Calculated properties

## Co$_{2}$RhIr (space group R-3m, no. 166), +0.75% shear strain between [0001] and [1-100]
GGA-PBEsol results
calculated band gap E$_{g}$: 0.00 eV

## Pd2GeSi (space group P21), -1.2% biaxial strain in the (001) plane
GGA-PBEsol results
maximum first-shell bond length around palladium: 3.280 Å
out-of-plane strain ε$_{⊥}$ for the (001) orientation: 2.904 %

## hafnium silicate (space group Imm2, no. 44), on the lattice of GeSiO4
HSEsol results
calculated minimum direct energy gap: 6.052 eV

## Sn3ZnO4 (space group Pmm2), -0.75% biaxial strain in the (001) plane
MACE-MPA-0+D3(BJ) (machine-learned potential) results
volume per atom: 17.9 Å3/atom

## La4TlNiO8 (space group Cmmm)
PBE+U results
heat of formation: -2.74 eV per atom

## Sr2Pd2In (space group C2/c)
GGA-PBEsol results
DOS within ~0.2 eV of E$_{F}$: 0.418 states/eV per atom

## Al$_{3}$P$_{2}$As (space group P3m1, no. 156), -2.4% biaxial strain in the (0001) plane
PET-OMAD-S (machine-learned potential) results
energy difference ΔE with respect to the unstrained lattice: 13.27 meV per atom
mean biaxial stress (tension positive): -4.277 GPa

## Nb$_{3}$WS$_{7}$Se (space group P3m1, no. 156)
GFN1-xTB (tight binding) results
lowest zone-center optical phonon frequency (negative if imaginary): -40.27 cm-1